With DFT (r2SCAN), we obtain for the (010) surface plane of CuInSTe [Cc] (d_slab = 8.2 Å) a surface energy γ of 0.4 J/m². Calculations on the (110) surface plane of Cr2FeAl [F-43m] (d_slab = 6.0 Å) with DFT (PBEsol) (remark: doubtful) yield a surface energy γ of 2.6 J/m². Calculations on the (010) surface of AuCuF6 [P21/c] (11.0 Å film) with DFT (PBEsol) yield a surface energy γ of 0.5 J/m². With PET-MAD-S 1.6 (machine-learned potential), we obtain for the (100) surface of AuSbS2 [P-1] (10.7 Å film) a surface energy γ of 0.2 J/m². With GAM, we obtain for the (001) surface of IrCo2 [C2/m] (11.6 Å film) (remark: doubtful) a surface energy γ of 2.4 J/m². With DFT (LDA), we obtain for the (0001) surface plane of Pd3In [P6_3/mmc] (d_slab = 6.8 Å) (remark: doubtful: it includes the strain energy of another functional's geometry) a surface energy γ of 1.7 J/m². Calculations on the (010) surface plane of Hf2NbAl [Cmcm] (d_slab = 4.9 Å) with HSEsol (remark: doubtful: it includes the strain energy of another functional's geometry) yield a surface energy γ of 2.3 J/m². With MACE-MPA-0 (machine-learned potential), we obtain for the (100) surface plane of Mg3ZnGa4 [Immm] (d_slab = 4.5 Å) a surface energy γ of 0.6 J/m². Calculations on the (100) surface plane of Ti2Pt3Zn [C2/m] (d_slab = 12.3 Å) with SOGGA (remark: doubtful: it includes the strain energy of another functional's geometry) yield a surface energy γ of 2.2 J/m². Calculations on the (100) surface of LaZrCu [Cmcm] (10.1 Å film) with SOGGA (remark: doubtful: it includes the strain energy of another functional's geometry) yield a surface energy γ of 1.3 J/m². With hybrid DFT (HSE06), we obtain for the (110) surface plane of Sr2Ta2O7 [C2/m] (d_slab = 16.7 Å) a surface energy γ of 0.6 J/m². Calculations on the (11-20) surface plane of Y2C [P-3m1] (d_slab = 7.1 Å) with r²SCAN+SOC (remark: doubtful: it includes the strain energy of another functional's geometry) yield a surface energy γ of 1.2 J/m². With MEAM (force field), we obtain for the (010) surface plane of FePd5 [Cmmm] (d_slab = 5.7 Å) a surface energy γ of 1.8 J/m². Calculations on the (110) surface plane of La2Ni [C2/m] (d_slab = 7.0 Å) with DFT (r2SCAN) yield a surface energy γ of 0.8 J/m². Calculations on the (10-10) surface plane of MnCu4In [P6_3mc] (d_slab = 8.4 Å) with PET-OMat-S (machine-learned potential) yield a surface energy γ of 1.2 J/m². Calculations on the (101) surface plane of Y3RuNi2 [P4/mmm] (d_slab = 12.7 Å) with SOGGA (remark: doubtful: it includes the strain energy of another functional's geometry) yield a surface energy γ of 1.8 J/m².